DFT results

Mo1 S5 Se1 Ti2 (space group P3m1) | GFN1-xTB (tight binding) (remark: doubtful: it relaxed to a cell whose proportions differ from the given one's by over 8%) | elastic constant C33 70.90 GPa | elastic constant C44 5.22 GPa | Poisson's ratio (Hill average) 0.330
Nb1 Sn2 Ta2 (space group P4/mbm) | HISS | density of states within about 0.2 eV of the Fermi level 0.451 states/eV per atom
O3 Si1 Sn1 (space group R-3) | evGW0@r²SCAN | computed smallest direct gap 4.940 eV
Ca3 O1 Si1 (space group Imma), (001)-plane biaxial strain: +2%, cell clamped out of plane | PBEsol | energy relative to the unstrained cell 7.664 meV/atom | mean in-plane stress, positive in tension 2.910 GPa
O7 Pb2 Sr1 Zr1 (space group C2) | PBEsol (remark: doubtful) | static dielectric constant 24
LaSc2Zn (space group P4mm) | PBEsol | elastic Debye temperature 259.9 K
Mg2 Se1 Te1 (space group R-3m) | PBEsol | formation energy -1.0 eV/atom
HfGeO4 (space group Cmmm), at 10 GPa | PBEsol on HSE06 bands+SOC | electron mobility at 300 K (mean over directions) 192.0 cm²/(V s)
Al3 As5 Ga2 (space group C2) | r2SCAN | computed band gap 1.8 eV
Ge1 Li2 Ra1 Se4 (space group I-42m), ε_biax = -1.6% in the (001) plane | HSE06 | lattice constant a 6.924 Å | lattice constant c 8.824 Å | density 4.933 g/cm³ | mean distance to the nearest neighbour 2.546 Å | shortest distance from Ra to its first shell of neighbours 3.324 Å | longest distance from Ra to its first shell of neighbours 3.546 Å
HfZnAl2 (space group Cmmm) | HSE06 | volume 17 Å³/atom
Cd3 Mg2 S3 Te2 (space group R3m), under uniaxial strain of +1.6% in the [11-20] direction, other dimensions fixed | r2SCAN | energy relative to the unstrained cell 1.686 meV/atom | uniaxial stress, positive in tension 1.179 GPa